Calculated properties

1. MnRuCo3Ni3 (Amm2): PET-OMat-S (machine-learned potential) (remark: without LO-TO splitting) highest Γ-point phonon frequency 267 cm-1
2. TiV3Mo8 (P-4m2): PET-OMat-S (machine-learned potential) (remark: without LO-TO splitting) highest Γ-point phonon frequency 361 cm-1